First-principles data

* BaCdF4 (space group R-3m, No. 166): PET-MAD-S 1.6 (machine-learned potential) atomic volume 16.2 Å3/atom
* In4Ga3Sb6As (space group R3m, No. 160): PBEsol atomic volume 31.1 Å3/atom
* SnGe6Pb (space group P3m1), +2.25% biaxial strain in the (0001) plane: SevenNet-0 (machine-learned potential) atomic volume 28.5 Å3/atom
* Si6C (space group R3m, No. 160), -1.5% strain applied along the [11-20] axis: PBEsol atomic volume 17.0 Å3/atom